InGaZnO4 quenched into the amorphous state at 3 K ps⁻¹, O atom (of a hydroxyl; neighbours Zn at 1.99 Å (which has 4 O), In at 2.32 Å (6 O); H at 0.962 Å; 0.96 Å from the defect) at interstitial H (charge -1; as a hydroxyl; nearest metals Zn at 2.5 Å, Ga at 2.7 Å, Ga at 2.8 Å, Zn at 2.8 Å and In at 2.9 Å) | HSE06 ΔSCF on r2SCAN geometries (remark: a learned potential made the glass; metals trap two of the electrons, and in HSE06 such forms are almost never as stable as charge +1; without the cell's charged background, about 0.2 eV higher per unit of positive charge) | XPS chemical shift ΔEb of the O 1s level relative to its mean in the defect-free film: 0.21 eV